DFT results

a single Co adatom at a close-packed step of Cu(100)
functional: transition-state theory on r²SCAN+rVV10
remark: this method missed its lab check on barriers
ledge-diffusion hop rate per path along the step bottom at 25 °C: 1.2e+06 s⁻¹
ledge-diffusion hop rate per path along the step bottom at 100 °C: 2.5e+07 s⁻¹
ledge-diffusion hop rate per path along the step bottom at 250 °C: 7.7e+08 s⁻¹
ledge-diffusion hop rate per path along the step bottom at 400 °C: 5.2e+09 s⁻¹

single Ru adatom at a B step of stepped Ru(0001) (triangular microfacet, every third step-edge site being Ti)
functional: transition-state theory on RPBE with PBEsol's prefactor
remark: the same calculation in r2SCAN+rVV10 missed its lab check on barriers; the adatom is metastable, as it's lower once it enters or rearranges the surface; functionals disagree on its spin; the added element's arrangement is assumed
ledge-diffusion hop rate per path along the step bottom at 25 °C: 8300 s⁻¹
ledge-diffusion hop rate per path along the step bottom at 100 °C: 380000 s⁻¹
ledge-diffusion hop rate per path along the step bottom at 250 °C: 3e+07 s⁻¹
ledge-diffusion hop rate per path along the step bottom at 400 °C: 3.3e+08 s⁻¹

a single Ir adatom at an A step (with a square microfacet), with Ag in every second site of its edge, of Ir(111)
functional: transition-state theory on r²SCAN+rVV10
remark: this method missed its lab check on barriers; the adatom is metastable, as it's lower once it enters or rearranges the surface; the added element's arrangement is assumed
ledge-diffusion hop rate per path along the step bottom at 25 °C: 3.9e-09 s⁻¹
ledge-diffusion hop rate per path along the step bottom at 100 °C: 6.3e-05 s⁻¹
ledge-diffusion hop rate per path along the step bottom at 250 °C: 3.9 s⁻¹
ledge-diffusion hop rate per path along the step bottom at 400 °C: 1800 s⁻¹